* TaN (P-62m, hexagonal), vanadium diffusion via vacancies, Ta-substitutional, in a pair with V_Ta, rich limits at Δμi = 0 or zero vacancy formation energy, whichever is reached first, without other compounds: RPBE on r²SCAN geometries (remark: the same calculation in r2SCAN missed its lab check; may not be converged with the cell's size; diffusion in real samples may be far faster) activation energy for diffusion including vacancy formation in the tantalum-rich limit 5.93 eV, activation energy for diffusion including vacancy formation in the nitrogen-rich limit 3.96 eV